Computed values

r²SCAN, with a core hole run on half-Heusler YPdBi (No. 216), element: Pd finished: mean Pd 3d5/2 core-level binding energy from core-hole calculations = 337.22 eV, site-to-site spread in Pd 3d5/2 binding energy (max − min) = 0.00 eV